First-principles data

DD-PBE0 on HSE06 geometries run on monoclinic ZrO2 (space group P21/c, monoclinic), Cl at the O position complexed with N at the O position, charge +1, spin 1/2, on the O site with 3 Zr at a mean 2.09 Å and the O site with 3 Zr at a mean 2.09 Å, about C1 symmetry, nucleus: Zr with 6 O at 2.06 to 2.30 Å and 1 N at 2.16 Å, 2.16 Å from the atom with the most spin (remark: this charge is never the stable one; the isotropic part lacks core polarization) finished: b(⁹¹Zr) (axial hf coupling, A∥ = a + 2b) = -1.81 MHz